Computed values

Crystal	Space group	System	Method	Result
ordered Hf$_{0.5}$Zr$_{0.25}$Ti$_{0.25}$N	P4/mmm	-	DFT-r2SCAN	D(E) averaged from about 0.4 eV below to about 0.4 eV above E$_F$ 0.374 states/eV per atom
Ba$_2$CuHgO$_4$	P4/mmm	Au atom occupying a Cu lattice site (AuCu), 1 out of 4	DFT-r2SCAN	D(E) averaged from about 0.4 eV below to about 0.4 eV above E$_F$ 0.108 states/eV per atom
L12 AuCu$_3$	-	As atom occupying a Cu lattice site (AsCu), 1 out of 24	r²SCAN+rVV10	D(E) averaged from about 0.4 eV below to about 0.4 eV above E$_F$ 0.302 states/eV per atom
La2ScZn3Ga4	C222	-	DFT-PBEsol	D(E) averaged from about 0.4 eV below to about 0.4 eV above E$_F$ 0.459 states/eV per atom
MoRu$_2$Si$_3$Zr$_3$	Cm	Ta atom occupying a Zr lattice site (TaZr) (site 1 of 2), 1 out of 9	r²SCAN+SOC	D(E) averaged from about 0.4 eV below to about 0.4 eV above E$_F$ 0.355 states/eV per atom
AsCSc$_3$	Cmcm	-	vdW-DF-cx	D(E) averaged from about 0.4 eV below to about 0.4 eV above E$_F$ 0.746 states/eV per atom
Chevrel phase CaMo$_6$S$_8$	-	P atom occupying a S lattice site (PS) (next to 1 Ca and 3 Mo), 1 out of 16	SG4	D(E) averaged from about 0.4 eV below to about 0.4 eV above E$_F$ 0.539 states/eV per atom
CsCl-type CoGa	-	As atom occupying a Co lattice site (AsCo), 1 out of 16	MS-PBEl	D(E) averaged from about 0.4 eV below to about 0.4 eV above E$_F$ 0.402 states/eV per atom; spin polarisation in the vicinity of the Fermi level 11.94 %; total spin magnetic moment of the cell 10.18 μ_B; largest on-site spin moment 0.978 μ_B
Ta3Sn	Pm-3n	-	DFT-PBEsol	D(E) averaged from about 0.4 eV below to about 0.4 eV above E$_F$ 1.002 states/eV per atom
Nb$_3$W$_5$	Im-3m	neutral C interstitial defect (C$_\text{i}$), 32-atom supercell	DFT-PBEsol	D(E) averaged from about 0.4 eV below to about 0.4 eV above E$_F$ 0.495 states/eV per atom
C$_2$Ti$_3$Zn	P6$_3$/mmc	-	DFT-HSE06	D(E) averaged from about 0.4 eV below to about 0.4 eV above E$_F$ 0.304 states/eV per atom
ZrTiTe4	P2/m	Ni substituting for Ti, 1 in 4	DFT (LDA)	D(E) averaged from about 0.4 eV below to about 0.4 eV above E$_F$ 0.540 states/eV per atom